DFT results

1. Sn3GeO8 in Pmmm, neutral O vacancy (site 1 of 4), 24-atom cell, from the pure elements: GGA-PBEsol formation energy E_f 4.12 eV
2. lanthanum gadolinium oxide in No. 156, neutral Li interstitial, in-plane strain: +1% biaxial, plane: (0001), cell size: 30 atoms, μ_i = μ_i(pure element): MACE-MPA-0 (machine-learned potential) formation energy E_f 0.06 eV
3. ZrTiGe2O8 in No. 71, neutral Zr-site vacancy, 48-atom cell, chemical potentials of the pure elements: r²SCAN (remark: doubtful) formation energy E_f 16.69 eV
4. Ti2ZrSSe5 in No. 156, neutral S-on-Se antisite defect (site 4 of 5), 36-atom cell, chemical potentials of the pure elements: r2SCAN+rVV10 (remark: doubtful: it includes the strain energy of another functional's geometry) formation energy E_f -0.44 eV
5. 2H-SiC in P63mc, neutral C-on-Si antisite, 36-atom cell, C-rich: r²SCAN formation energy E_f 3.19 eV
6. YCo3B2 in No. 191, neutral Co-on-B antisite defect, 36-atom cell, chemical potentials of the pure elements: SCAN (remark: doubtful: it includes the strain energy of another functional's geometry) formation energy E_f 1.84 eV
7. ScAlN2 in No. 187, neutral Sc-site vacancy, 48-atom cell, chemical potentials of the pure elements: PET-OMat-S (machine-learned potential) formation energy E_f 8.62 eV
8. C49 TiSi2 in Cmcm, neutral Si vacancy (8-fold site), 30-atom cell, Si-rich: GGA-PBEsol formation energy E_f 1.53 eV
9. In4PAs3 in No. 121, neutral As-site vacancy (site 2 of 2), 32-atom cell, chemical potentials of the pure elements: GGA-PBEsol (remark: doubtful: it includes the strain energy of another functional's geometry) formation energy E_f 2.57 eV
10. Ru3Ir5 in No. 38, neutral Ru-site vacancy (site 1 of 3), supercell of 32 atoms, under iridium-rich conditions: MACE-MPA-0 (machine-learned potential) formation energy E_f 1.82 eV
11. tungstia in No. 221, neutral Li interstitial, supercell of 32 atoms, under tungsten-rich conditions: TPSS (remark: doubtful: it includes the strain energy of another functional's geometry) formation energy E_f -3.12 eV
12. Mg5ZnO6 in No. 38, neutral Zn-site vacancy, 48-atom cell, chemical potentials of the pure elements: GGA-PBEsol formation energy E_f 4.86 eV
13. tungsten(IV) sulfide, neutral S-on-W antisite defect in a sheet, supercell of 36 atoms, under tungsten-rich conditions: GGA-PBE (remark: doubtful: it includes the strain energy of another functional's geometry) formation energy E_f 7.83 eV
14. hexagonal copper(II) sulphide, neutral S-site vacancy (5-fold site), supercell of 36 atoms, under copper-rich conditions: PET-MAD-S 1.6 (machine-learned potential) formation energy E_f 2.23 eV
15. wurtzite magnesium telluride, neutral Te-site vacancy, supercell of 36 atoms, under magnesium-rich conditions: revPBE+D3 (remark: doubtful: it includes the strain energy of another functional's geometry) formation energy E_f 2.15 eV
16. ZnCr2Se4 in Fd-3m, neutral Cr vacancy, 28-atom cell, from the pure elements: PET-OMat-S (machine-learned potential) formation energy E_f 2.70 eV
17. LiRh2Si2 in No. 127, neutral Rh-site vacancy, 30-atom cell, chemical potentials of the pure elements: GGA-PBEsol (remark: doubtful: it includes the strain energy of another functional's geometry) formation energy E_f 2.51 eV
18. lithium indium ditelluride in No. 156, neutral Li-on-In antisite defect, 36-atom cell, chemical potentials of the pure elements: GGA-PBE formation energy E_f 0.41 eV
19. Mo2S3Se in No. 164, neutral S-on-Se antisite defect, 36-atom cell, chemical potentials of the pure elements: rev-vdW-DF2 (remark: doubtful: it includes the strain energy of another functional's geometry) formation energy E_f -0.81 eV
20. Al2AsP in P-4m2, neutral As vacancy, 32-atom cell, from the pure elements: revPBE (remark: doubtful: it includes the strain energy of another functional's geometry) formation energy E_f 3.63 eV
21. SnSi7C8 in No. 8, neutral C-site vacancy (site 8 of 8), 32-atom cell, chemical potentials of the pure elements: PET-OMAD-S+D3(BJ) (machine-learned potential) formation energy E_f 1.91 eV
22. RbLuS2 in No. 166, neutral S self-interstitial, 28-atom cell, chemical potentials of the pure elements: MACE-MPA-0 (machine-learned potential) formation energy E_f 1.33 eV
23. MgIn5 in P-62m, neutral B interstitial, 36-atom cell, In-rich: GGA-PBE (remark: doubtful) formation energy E_f 1.83 eV
24. MoN in P63/mmc, neutral N vacancy, 32-atom cell, Mo-rich: GGA-PBE (remark: doubtful: it includes the strain energy of another functional's geometry) formation energy E_f 0.37 eV
25. Hg3Zn2SeTe4 in Cm, neutral Zn vacancy (next to 4 Te), 30-atom cell, from the pure elements: GGA-PBEsol formation energy E_f 1.77 eV
26. Pb5S4Se in No. 12, neutral Pb-site vacancy (next to 4 S and 2 Se), 30-atom cell, chemical potentials of the pure elements: PET-OMat-S (machine-learned potential) formation energy E_f 1.86 eV
27. L12 LaSn3 in Pm-3m, neutral La vacancy, 32-atom cell, La-rich: GGA-PBE (remark: doubtful: it includes the strain energy of another functional's geometry) formation energy E_f 1.81 eV
28. Ru3Pt5 in No. 12, neutral Ru-site vacancy (next to 4 Pt and 8 Ru), supercell of 24 atoms, under ruthenium-rich conditions: PET-MAD-S 1.6 (machine-learned potential) formation energy E_f 1.65 eV
29. GeSi5N8 in No. 6, neutral Ge self-interstitial, 28-atom cell, chemical potentials of the pure elements: GGA-PBE formation energy E_f 5.73 eV
30. V2HfSi in No. 225, neutral Hf-on-vanadium antisite defect, 32-atom cell, chemical potentials of the pure elements: PET-OMat-S (machine-learned potential) formation energy E_f 0.71 eV
31. BaSrCd4As4 in No. 164, neutral Ba-on-Cd antisite defect (site 1 of 2), 30-atom cell, chemical potentials of the pure elements: r²SCAN formation energy E_f -0.27 eV
32. ZrGeSb in P4/nmm, neutral Zr interstitial, 24-atom cell, from the pure elements: PW91 (remark: doubtful: it includes the strain energy of another functional's geometry) formation energy E_f 2.91 eV